When amorphous AlBON (23.6 at.% Al, 21.8 at.% B, 27.9 at.% O and 26.8 at.% N) is calculated with r2SCAN with HSE06's shift (remark: a learned potential made the glass), the theoretical Tauc gap is 4.641 eV and the refractive index at 633 nm is 1.810. We ran r2SCAN with HSE06's shift on amorphous Si87B13 oxynitride with 79% N (remark: a learned potential made the glass) and found that its theoretical Tauc gap is 4.627 eV and its refractive index at 633 nm is 1.943. We ran r2SCAN with HSE06's shift on amorphous Hf48La23Al22Ta7 oxide (remark: a learned potential made the glass) and found that its theoretical Tauc gap is 5.415 eV and its refractive index at 633 nm is 2.008. We ran r2SCAN with HSE06's shift on amorphous Hf-Ti-O (cation ratio Hf:Ti = 57:43) (remark: a learned potential made the glass) and found that its theoretical Tauc gap is 4.126 eV and its refractive index at 633 nm is 2.223. When amorphous In85W10Al5 oxide is calculated with r2SCAN with HSE06's shift (remark: a learned potential made the glass), the theoretical Tauc gap is 2.745 eV and the refractive index at 633 nm is 2.101. When amorphous Ge40Sb8Te52 is calculated with r2SCAN with HSE06's shift (remark: a learned potential made the glass; this method failed a lab check: Tauc gap, between like materials), the theoretical Tauc gap is 0.388 eV. We ran r2SCAN with HSE06's shift on amorphous Te-Ge-Sb-Se (19 at.% Ge, 18 at.% Sb and 12 at.% Se, balance Te) (remark: a learned potential made the glass; this method failed a lab check: Tauc gap, between like materials) and found that its theoretical Tauc gap is 0.693 eV. We ran r2SCAN with HSE06's shift on amorphous Ge25Si9Se50Te16 (remark: a learned potential made the glass; this method failed a lab check: Tauc gap, between like materials) and found that its theoretical Tauc gap is 1.173 eV. We ran r2SCAN with HSE06's shift on amorphous Si-Ge-Se-S (29 at.% Ge, 22 at.% Se and 19 at.% S, balance Si) (remark: a learned potential made the glass; this method failed a lab check: Tauc gap, between like materials) and found that its theoretical Tauc gap is 1.042 eV. We ran r2SCAN with HSE06's shift on amorphous zirconium yttrium hafnium silicon oxide (Y/(Zr+Y+Hf+Si) = 0.28, Hf/(Zr+Y+Hf+Si) = 0.15, Si/(Zr+Y+Hf+Si) = 0.13) (remark: a learned potential made the glass) and found that its theoretical Tauc gap is 5.482 eV and its refractive index at 633 nm is 2.025. We ran r2SCAN with HSE06's shift on amorphous Ta69Al26Ga5 oxide (remark: a learned potential made the glass) and found that its theoretical Tauc gap is 4.769 eV and its refractive index at 633 nm is 1.964. We ran r2SCAN with HSE06's shift on amorphous SiCaAlON (24.2 at.% Si, 14.2 at.% Ca, 3.3 at.% Al, 39.6 at.% O and 18.6 at.% N) (remark: a learned potential made the glass) and found that its theoretical Tauc gap is 5.179 eV and its refractive index at 633 nm is 1.765. When amorphous silicon boron zirconium oxide (B/(Si+B+Zr) = 0.22, Zr/(Si+B+Zr) = 0.14) is calculated with r2SCAN with HSE06's shift (remark: a learned potential made the glass), the theoretical Tauc gap is 6.018 eV and the refractive index at 633 nm is 1.572. We ran r2SCAN with HSE06's shift on amorphous hafnium silicon aluminum oxide (Si/(Hf+Si+Al) = 0.24, Al/(Hf+Si+Al) = 0.23) (remark: a learned potential made the glass) and found that its theoretical Tauc gap is 5.851 eV and its refractive index at 633 nm is 1.860. When amorphous titanium zinc oxide (Ti0.79Zn0.21O1.79) is calculated with r2SCAN with HSE06's shift (remark: a learned potential made the glass), the theoretical Tauc gap is 4.011 eV and the refractive index at 633 nm is 2.357. We ran r2SCAN with HSE06's shift on amorphous Ge39Te32Se29 (remark: a learned potential made the glass; this method failed a lab check: Tauc gap, between like materials) and found that its theoretical Tauc gap is 0.788 eV. We ran r2SCAN with HSE06's shift on amorphous As-S-Sb-Se (22 at.% S, 16 at.% Sb and 13 at.% Se, balance As) (remark: a learned potential made the glass; this method failed a lab check: Tauc gap, between like materials) and found that its theoretical Tauc gap is 1.188 eV. When amorphous germanium zirconium lanthanum oxide (Zr/(Ge+Zr+La) = 0.25, La/(Ge+Zr+La) = 0.23) is calculated with r2SCAN with HSE06's shift (remark: a learned potential made the glass), the theoretical Tauc gap is 5.138 eV and the refractive index at 633 nm is 1.921. When amorphous hafnium niobium zirconium germanium oxide (Nb/(Hf+Nb+Zr+Ge) = 0.26, Zr/(Hf+Nb+Zr+Ge) = 0.08, Ge/(Hf+Nb+Zr+Ge) = 0.06) is calculated with r2SCAN with HSE06's shift (remark: a learned potential made the glass), the theoretical Tauc gap is 4.411 eV and the refractive index at 633 nm is 2.098. We ran r2SCAN with HSE06's shift on amorphous As35Ge13Se52 (remark: a learned potential made the glass; this method failed a lab check: Tauc gap, between like materials) and found that its theoretical Tauc gap is 1.473 eV. When amorphous HfSiZrON (26.2 at.% Hf, 7.5 at.% Si, 2.2 at.% Zr, 48.7 at.% O and 15.4 at.% N) is calculated with r2SCAN with HSE06's shift (remark: a learned potential made the glass), the theoretical Tauc gap is 4.027 eV and the refractive index at 633 nm is 2.168. We ran r2SCAN with HSE06's shift on amorphous YSiZrON (29.9 at.% Y, 6.1 at.% Si, 4.9 at.% Zr, 43.1 at.% O and 15.9 at.% N) (remark: a learned potential made the glass) and found that its theoretical Tauc gap is 3.848 eV and its refractive index at 633 nm is 2.125. When amorphous silicon germanium sodium oxide (Ge/(Si+Ge+Na) = 0.23, Na/(Si+Ge+Na) = 0.21) is calculated with r2SCAN with HSE06's shift (remark: a learned potential made the glass), the theoretical Tauc gap is 5.624 eV and the refractive index at 633 nm is 1.517. When amorphous Bi67W33 oxide is calculated with r2SCAN with HSE06's shift (remark: a learned potential made the glass), the theoretical Tauc gap is 3.486 eV and the refractive index at 633 nm is 2.139. We ran r2SCAN with HSE06's shift on amorphous Hf75Y20Si5 oxynitride with 35% N (remark: a learned potential made the glass) and found that its theoretical Tauc gap is 3.486 eV and its refractive index at 633 nm is 2.303. When amorphous zirconium hafnium aluminum oxide (Hf/(Zr+Hf+Al) = 0.19, Al/(Zr+Hf+Al) = 0.06) is calculated with r2SCAN with HSE06's shift (remark: a learned potential made the glass), the theoretical Tauc gap is 5.105 eV and the refractive index at 633 nm is 2.188. When amorphous lanthanum titanium oxide (La0.76Ti0.24O1.62) is calculated with r2SCAN with HSE06's shift (remark: a learned potential made the glass), the theoretical Tauc gap is 4.729 eV and the refractive index at 633 nm is 2.098. We ran r2SCAN with HSE06's shift on amorphous Hf64Al36 oxide (remark: a learned potential made the glass) and found that its theoretical Tauc gap is 5.596 eV and its refractive index at 633 nm is 1.970. When amorphous hafnium tantalum oxide (Ta/(Hf+Ta) = 0.44) is calculated with r2SCAN with HSE06's shift (remark: a learned potential made the glass), the theoretical Tauc gap is 5.021 eV and the refractive index at 633 nm is 2.065. When amorphous Ge-Se-Te (35 at.% Se and 30 at.% Te, balance Ge) is calculated with r2SCAN with HSE06's shift (remark: a learned potential made the glass; this method failed a lab check: Tauc gap, between like materials), the theoretical Tauc gap is 0.828 eV. When amorphous Ge45Te39Se16 is calculated with r2SCAN with HSE06's shift (remark: a learned potential made the glass; this method failed a lab check: Tauc gap, between like materials), the theoretical Tauc gap is 0.511 eV. We ran r2SCAN with HSE06's shift on amorphous hafnium magnesium oxide (Mg/(Hf+Mg) = 0.5) (remark: a learned potential made the glass) and found that its theoretical Tauc gap is 5.557 eV and its refractive index at 633 nm is 1.929.